DFT results

We ran LDA on In$_{6}$PAs$_{3}$Sb$_{2}$ [#25] (remark: doubtful) and found that its VRH shear modulus G is 10.33 GPa, its Hill-averaged Young's modulus is 29.21 GPa, its ν$_{H}$ is 0.413, its theoretical Vickers hardness (H$_{v}$, empirical model) is 1.560 GPa, its aggregate compressional wave velocity V$_{P}$ is 3.513 km/s and its transverse acoustic velocity v$_{T}$ in polycrystalline form is 1.351 km/s. When Cd$_{3}$MgS$_{2}$Se$_{2}$ [#35] is calculated with PBEsol, the volume per atom is 26 Å^3/atom.